First-principles data

[PET-MAD-S 1.6 (machine-learned potential)] ZrNi intermetallic (P4/mmm, tetragonal), at 7.5 gigapascals: enthalpy difference with respect to the P4/nmm structure = -79.33 meV per atom
[rVV10] Pb2SSe (Pmmn, orthorhombic), at 1.5 gigapascals: enthalpy difference with respect to the P4/nmm structure = -1.21 meV per atom